DFT results

reaction Al(CH3CH(CH2)CH3)3Cl* + Ni(tmeda)Cl* → Ni(CH3CH(CH2)CH3)(tmeda)Cl* + Al(CH3CH(CH2)CH3)2Cl* on Al/Ni-terminated NiAl(110), tmeda: tetramethylethylenediamine / rev-vdW-DF2 (remark: this method missed its lab check; only an estimate, as no saddle converged; further bonds break past the saddle) / barrier height from the separately adsorbed reactants: 2.17 eV
a-In-Zn-O (cation ratio In:Zn = 2:1), H atom (neighbours In at 1.85 Å (which has 4 O), In at 1.88 Å (4 O); nearest O at 2.57 and 2.59 Å) at an O vacancy holding two H (charge +1; as two H on metals; the missing O was bonded to 3 In and 1 Zn; nearest metals In at 2.2 Å, In at 2.2 Å, In at 2.5 Å, Zn at 2.6 Å and In at 3.3 Å) / HSE06 on r²SCAN geometries (remark: a learned potential made the glass; the structure isn't a minimum in HSE06; this form is never the stable one in HSE06) / ¹H Fermi contact hyperfine coupling: 51.9 MHz / smallest-magnitude eigenvalue of the ¹H hyperfine matrix: 48.8 MHz / second-strongest principal hyperfine coupling to the hydrogen-1 nucleus: 49.9 MHz / largest-magnitude principal value of the ¹H hyperfine tensor: 57.1 MHz
titanium monocarbide [Fm-3m, no. 225], randomly distributed substitutional H on C sites, 2.9 per 100 lattice sites, or 6% of the C sites / r²SCAN on PBEsol geometries / approximate relative contribution of titanium to the PDOS at EF: 83 % / approximate relative contribution of carbon to the PDOS at EF: 17 % / approximate relative contribution of hydrogen to the PDOS at EF: 0.0 %
bare W(110), reaction RuCpEt(CO)2 → Ru(C5H5)(CO)2* + Et* (RuCpEt(CO)2 = dicarbonyl(cyclopentadienyl)(ethyl)ruthenium), 1.13 nm² cell / optB88-vdW//r²SCAN+rVV10 (remark: not checked against measurements) / annealed-surface reaction energy, separated reactants to adsorbed products: -4.68 eV
the gas-phase ion-pair formation e⁻ + PdO(OH) → PdO⁺ + OH⁻ + e⁻ / B2GP-PLYP-D3(BJ)//ωB97X-D3(BJ) (remark: not checked against measurements) / 0 K thermochemical threshold energy: 9.95 eV
pristine InP(110), surface In atom (bonded to 3 P, and to Cl of the adsorbate; 0.4 Å below the adsorbate-free surface's top heavy atom; one of 2 alike) beside intact adsorbed HfCl4, coverage 0.68 per nm² / HSE06 ΔSCF on r²SCAN+rVV10 geometries (remark: its lab check passed, but had no case like this; its calibration, in a metal, may not carry over) / BE(In 3d5/2) relative to E_vac of the surface prior to adsorption (single-line experimental calibration): 449.25 eV
AlCl3 on fluorinated monoclinic HfO2(-111) with 18.3 F/nm², coverage 0.76 per nm², intact / r²SCAN+rVV10 (remark: the surface is metastable, as it has a lower form; a bond of the surface opens) / q_ads (Bader, net): 0.16 e / adsorbate-induced shift of the vacuum level: -0.16 eV
an adlayer of atomic I on Si-terminated C49-TiSi2(021) (axes a < c < b), 1.36 nm² cell / rev-vdW-DF2 / Φ at 0.7 adsorbates per nm²: 4.79 eV / average Bader charge per adsorbate at a coverage of 0.7 nm⁻²: -0.43 e / Φ at 1.5 adsorbates per nm²: 4.64 eV / average Bader charge per adsorbate at a coverage of 1.5 nm⁻²: -0.43 e / Φ at 2.2 adsorbates per nm²: 4.51 eV / average Bader charge per adsorbate at a coverage of 2.2 nm⁻²: -0.43 e